formula, space group, system, functional, remark, ¹⁷O principal hyperfine coupling constant (smallest in magnitude) [MHz], oxygen-17 hyperfine interaction tensor eigenvalue with the middle absolute value [MHz], ¹⁷O A-tensor eigenvalue of largest magnitude [MHz], core correction A1c to the ¹⁷O Fermi-contact hyperfine coupling [MHz]
theta-Al₂O₃, -, "N at the O position neighboring a vacancy on the Al sublattice (N_O–V_Al), charge -1, spin 1/2, on the Al site with 4 O at a mean 1.77 Å and the O site with 3 Al at a mean 1.79 Å, about C1 symmetry, nucleus: O with 4 Al at 1.78 to 2.03 Å, 2.89 Å from the atom with the most spin", HSE06, this charge is never the stable one, -2.81, -2.84, -7.87, 1.08
monoclinic ZrO2, P21/c, "Ti on Zr's site next to Y on Zr's site, charge 0, spin 1/2, about C1 symmetry, nucleus: O with 3 Zr at 2.05 to 2.17 Å, 2.7 Å from the atom with the most spin", HSE06, "a lower, rearranged state exists", 1.07, 1.21, -17.8, 5.17
m-HfO₂, -, "Pd at the Hf position (Pd_Hf), charge -1, spin 1/2, about C1 symmetry, nucleus: O with 1 Pd at 1.97 Å and 2 Hf at 2.02 to 2.11 Å, 1.97 Å from the atom with the most spin", HSE06, -, -11.5, -11.9, -24.3, 2.71
monoclinic Ga₂O₃, -, "Fe at the Ga position neighboring N at the O position (Fe_Ga–N_O), charge +1, spin 5/2, on the Ga site with 6 O at a mean 2.00 Å and the O site with 3 Ga at a mean 1.87 Å, about Cs symmetry, nucleus: O with 3 Ga at 1.87 to 2.09 Å and 1 Fe at 2.01 Å, 2.01 Å from the atom with the most spin", HSE06, -, -7.29, -7.63, -17.1, 2.79
ordered Hf₀.₅Zr₀.₅O₂, No. 7, "La at the Zr position neighboring the H interstitial (La_Zr–Hᵢ), polar orthorhombic phase, Hf and Zr in alternate (001) planes, charge -1, spin 1/2, about C1 symmetry, nucleus: O with 2 Zr at 2.02 to 2.24 Å, 1 Hf at 2.09 Å and 1 H at 2.12 Å, 2.24 Å from the atom with the most spin", HSE06, this charge is never the stable one, -3.93, -4.33, -12.2, 1.23